DFT results

Formula; Symmetry; System; Theory; Remark; Result
Ga in place of one Rh atom 4.3 Å below the Al/Rh-terminated RhAl(110) surface; -; -; RPBE on rescaled rev-vdW-DF2 geometries; the same calculation in rev-vdW-DF2 missed its lab check on pure metals; E_subst for Ga replacing Rh, with μ(Ga) = E(GaH₃, gas) − (3/2)E(H₂, gas) and μ(Rh) = E(solid Rh) per atom 1.81 eV
amorphous In-Ga-Zn-O (In:Ga:Zn = 1:1:2); -; "O atom (bonded to 2 In and 2 Zn; 3.94 Å from the defect) at an O vacancy holding one H (charge -1; as H on metal; the missing O was bonded to 2 Ga and 1 Zn; nearest metals Ga at 1.6 Å, Zn at 2.0 Å, In at 3.0 Å, Zn at 3.2 Å and Zn at 3.4 Å)"; LAK on r2SCAN geometries; "such values missed their lab check; a learned potential made the glass; it may ionize in a larger cell; metals trap two of the electrons, and in HSE06 such forms are almost never as stable as charge +1; includes a lasting rearrangement of the glass"; ¹⁷O quadrupole coupling C_Q (eQV_zz/h) 1.81 MHz
the aqueous cleavage of the Si-N bond of Si(OSi(OH)3)(OH)2-NHSiH3 (a cluster model of nitride with silica on it) by water; -; 3 further explicit waters, in pure water, associative path; ωB97M-V/SMD//B3LYP-D4; this method missed its lab check; electronic energy of the post-reactive complex measured from the reactants at infinite separation -84.1 kJ mol⁻¹
Nb₄N₃; I4/mmm, no. 139; Cu substituting for Nb (Cu_Nb), most stable of the symmetry-inequivalent sites; r2SCAN; -; "net Bader charge of copper 0.17 e; Cu site moment, m(Cu) 0.0 μB; relaxation volume ΔV_rel -1.3 Å³; shortest Cu-N interatomic distance 2.31 Å; shortest Cu-Nb interatomic distance 2.68 Å"
Pca2_1 Hf₀.₅Zr₀.₅O₂ (001) slab in vacuum (6 cation layers); -; polar axis c, Hf and Zr in alternate planes, with 1 × (O replaced by N on the positive face and O replaced by F on the negative face) per 26 Å² cell; one-shot HSE06 on r2SCAN+rVV10 orbitals and geometries; not checked against measurements; "E_surf (mean of both faces, relative to the crystal and free HF and NH3 and H2O at 0 K) 2.12 J m⁻²; energy relative to the bulk monoclinic (P21/c) phase and free HF and NH3 and H2O at 0 K 650.6 meV per cation; bulk energy of the parent phase with respect to monoclinic P21/c bulk 66.7 meV per cation"
Σ11 (113)[11̄0] symmetric tilt grain boundary of CaF2-structured CoSi₂ with substitutional Al on Si sites; -; solute coverage 1.07 atoms/nm²; PBEsol; not checked against measurements; lowest segregation energy relative to the same kind of site in bulk CoSi₂ (negative if bound) -0.58 eV
amorphous In-Ga-Zn-O (In:Ga:Zn = 2:2:1); -; "In atom (bonded to 6 O; 3.60 Å from the defect) at interstitial H (charge +1; as a hydroxyl; nearest metals In at 2.3 Å, In at 2.6 Å, In at 2.7 Å, In at 2.7 Å and Ga at 3.0 Å)"; HSE06 on r2SCAN geometries; "such values missed their lab check, which had only other elements; a learned potential made the glass; includes a lasting rearrangement of the glass"; ¹¹⁵In quadrupole coupling C_Q (eQV_zz/h) -202 MHz
perovskite SrTiO3; -; (001) film clamped to the lattice of BaSnO3, space group Ima2, pseudocubic axes a ≤ b; LDA; "not checked against measurements; the cell is polar, so this may be a frozen ferroelectric's response; omits the quantum motion that keeps real SrTiO3 non-polar"; P_ionic from formal oxidation states 44.7 μC/cm²
Cu(CH₃CH(CH₂)NC(CH₃)NCH(CH₃)CH₃)* → Cu* + CH₃CH(CH₂)NC(CH₃)NCH(CH₃)CH₃* over the Al-terminated θ-CuAl₂ (001) surface; -; -; harmonic transition-state theory on rev-vdW-DF2; "this method missed its lab check on barriers; the saddle has no imaginary mode on a rigid slab; the surface itself rearranges"; "log10 k_f(200 °C) in s⁻¹ 5.8; log10 k_f(300 °C) in s⁻¹ 6.9; log10 k_f(400 °C) in s⁻¹ 7.7"
aqueous equilibrium [Zr(H2O)8]⁴⁺ ⇌ [Zr(OH)(H2O)6]³⁺ + H2O + H⁺; -; -; LC-ωPBE-D3(BJ)/SMD//B3LYP-D4 with no outer waters and a literature proton hydration energy; "the same calculation in ωB97M-V/SMD missed its lab check; the method's mean absolute error on like measurements is 4.1 log units"; pKa value at 25 °C -5.1
amorphous In-Ga-Zn oxide (In:Ga:Zn = 2:1:2); -; "H atom (neighbours Zn at 1.71 Å (which has 3 O), Zn at 1.74 Å (4 O); nearest O at 2.50 and 2.61 Å) at interstitial H (charge -1; as H on metal; nearest metals Zn at 1.7 Å, Zn at 1.7 Å, In at 2.7 Å, In at 3.2 Å and Zn at 3.4 Å)"; LAK on r2SCAN geometries; "such values missed their lab check, which had only other elements; a learned potential made the glass; usually not the lowest form at this charge"; "²H quadrupole coupling constant C_Q 0.038 MHz; asymmetry parameter of the nuclear quadrupole interaction 0.87"
o-HfO₂; Pca2₁, no. 29; Sn substituting for Hf (Sn_Hf); r2SCAN with HSE06 band edges; -; "ZPL energy for hole capture by the -2 charge state 4.17 eV; relaxation energy for hole capture in charge state -2 1.13 eV; average phonon energy for hole capture in charge state -2 62 meV; lower limit of the Huang-Rhys parameter for hole capture at q = -2 18.2; classical activation energy for non-radiative capture of a hole by the defect with charge -2 2.06 eV; full width at half maximum of the emission band at 300 K for hole capture at charge -2 0.68 eV"